rhombohedral In4AlP5 (R3m, rhombohedral), ε_[0001] = -1%, uniaxial by DFT (PBEsol) => electron effective mass m* 0.08 m_e
orthorhombic PAsO4 (Pnma, orthorhombic), -2% equibiaxial strain in (100) by rev-vdW-DF2 => electron effective mass m* 1.17 m_e
21R-SiC (R3m, rhombohedral), ε_[1-100] = -0.75%, uniaxial by GFN1-xTB (tight binding) (remark: doubtful) => electron effective mass m* 0.57 m_e; vs experimental value: unstrained SiC (α, wurtzite, P63mc): electron mass 0.6 m_e
monoclinic InZnSiN3 (Cc, monoclinic), (001) biaxial strain, ε_∥ = +2.4%, ε_⊥ = 0 by r2SCAN meta-GGA => electron effective mass m* 0.23 m_e
YSc3O6 (R3), +1.6% uniaxial strain along [0001] by DFT (PBEsol) => electron effective mass m* 1.54 m_e
Ga5Al3Se6S2 (P3m1) by DFT-LDA (remark: doubtful) => electron effective mass m* 0.18 m_e
MgHf2O5 (Cmcm), at 5 GPa by DFT (PBEsol) (remark: doubtful) => electron effective mass m* 0.50 m_e
hexagonal La2O3, ε_[1-100] = +1%, uniaxial by r2SCAN+D3(BJ)-ATM (remark: doubtful) => electron effective mass m* 1.36 m_e
monoclinic Zn2SO4 (P2/c, monoclinic), (001) biaxial strain, ε_∥ = +1.5%, ε_⊥ = 0 by DFT-LDA => electron effective mass m* 0.39 m_e
LaScO3 (R-3c), at 4 GPa by SCAN => electron effective mass m* 1.12 m_e
cubic BaCaSn2O6 (Fm-3m, cubic) by DFT (PBE) => electron effective mass m* 0.17 m_e
hexagonal CrSi2 (P6422, hexagonal) by r2SCAN meta-GGA => electron effective mass m* 0.90 m_e; vs experimental value: electron mass 20.2 m_e (C40, density-of-states)
orthorhombic Al2AsSb (Pmn21, orthorhombic), ε_[010] = -1.5%, uniaxial by PBE+D3(BJ) => electron effective mass m* 0.34 m_e
Ba3ZrTiSnO9 (Amm2) by DFT (PBE) (remark: doubtful) => electron effective mass m* 1.89 m_e
rhombohedral GeSi7 (R3m, rhombohedral) by DFT (PBEsol) => electron effective mass m* 0.26 m_e
monoclinic InGa5N6 (Cm, monoclinic) by r2SCAN meta-GGA => electron effective mass m* 0.15 m_e